{"formula": "BaTi8S16", "sg": "P-3m1", "xc": "r2SCAN+rVV10", "width of hyperbolic range [eV]": 0.20, "mean interband ε2 from 800 to 2500 nm": 4.2}
{"formula": "LaIrCuGa2", "sg": "P4/nmm", "xc": "r²SCAN", "interband ε2 (3 eV)": 9.4, "interband ε2 (5 eV)": 8.4}
{"formula": "PaZrSe4", "sg": "C2/m", "xc": "r2SCAN+rVV10", "calculated band gap with spin-orbit coupling [eV]": 0.00}
{"formula": "double perovskite Ba2YbRuO6", "xc": "HSE06", "calculated least direct gap [eV]": 2.32}